Computed values

Within DFT (r2SCAN), tetragonal Rh₅GaAs (space group P4/mmm) (in the Pt₅GaAs lattice) (remark: doubtful: two programs disagree under PBEsol) is found to have a refractive index n (λ = 193 nm) of 1.362.